First-principles data

| crystal | case | functional | remark | result |
|---|---|---|---|---|
| zircon-type HfSiO4 | hydrogen interstitial defect paired with phosphorus on the silicon site, charge 0, atom: O with 1 P at 1.63 Å and 2 Hf at 2.12 to 2.17 Å, 1.6 Å from the defect | r2SCAN | - | Bader charge of O (ground state) -1.41 e; change in the Bader charge of O (from the perfect crystal) 0.07 e |
| perovskite SrZrO3 with 2 Y for Zr and 1 O vacancy in 8 formula units | lowest arrangement found, stress-free, space group Pm, pseudocubic axes a ≤ b ≤ c | LDA | the same calculation in r2SCAN+rVV10 missed its lab check; the cell is polar, so this may be a frozen ferroelectric's response | soft-mode frequency along a 63 cm-1; soft-mode frequency along b 217 cm-1; soft-mode frequency along c 66 cm-1; soft-mode share of the ionic permittivity along a 0.20; soft-mode share of the ionic permittivity along b 0.21; soft-mode share of the ionic permittivity along c 0.14 |